When Ga in P-3m1 is calculated with r2SCAN+rVV10, the formation energy is 0.13 eV atom⁻¹. We ran r²SCAN on rhombohedral Al$_3$Zn$_7$Cu$_7$Ni$_2$ in R3m, #160 and found that its formation energy is -0.23 eV atom⁻¹. When monoclinic OsPdP$_2$Se$_2$ in P2$_1$, #4 is calculated with GGA-PBEsol, the formation energy is -0.46 eV atom⁻¹. When rhombohedral Na$_5$CN$_2$ in R$\bar{3}$m, #166 is calculated with r²SCAN, the formation energy is -0.26 eV atom⁻¹. We ran r2SCAN+rVV10 on Ba2La2Bi3 in R-3m and found that its formation energy is -1.08 eV atom⁻¹. When chalcopyrite NaPN$_2$ in I$\bar{4}$2d, #122 is calculated with r²SCAN, the formation energy is -0.80 eV atom⁻¹. When Pb(OH)I in Pnma is calculated with r²SCAN, the formation energy is -1.05 eV atom⁻¹. We ran r2SCAN+rVV10 on hexagonal ordered RbMg$_{0.5}$Cd$_{0.5}$Sb in P$\bar{6}$m2, #187 and found that its formation energy is -0.55 eV atom⁻¹. When orthorhombic BeRhB in Pmn2$_1$, #31 is calculated with r²SCAN, the formation energy is -0.30 eV atom⁻¹. We ran r2SCAN+rVV10 on tetragonal Co$_2$RbP$_2$ in I4/mmm, #139 and found that its formation energy is -0.57 eV atom⁻¹. We ran r2SCAN+D4 on trigonal TiPtS$_4$ in P$\bar{3}$m1, #164 and found that its formation energy is -0.98 eV atom⁻¹. When hexagonal Mo$_3$Al$_4$Zn$_4$O$_{16}$ in P6$_3$mc, #186 is calculated with r²SCAN, the formation energy is -2.42 eV atom⁻¹. We ran r²SCAN on orthorhombic BeAuSc in Pnma, #62 and found that its formation energy is -0.58 eV atom⁻¹. When cubic RuMg$_2$Ge in F$\bar{4}$3m, #216 is calculated with r²SCAN, the formation energy is -0.01 eV atom⁻¹. We ran GGA-PBEsol on B2 CuSc in Pm$\bar{3}$m, #221 and found that its formation energy is -0.27 eV atom⁻¹. When hexagonal OsReB$_4$ in P$\bar{6}$m2, #187 is calculated with r²SCAN, the formation energy is -0.37 eV atom⁻¹.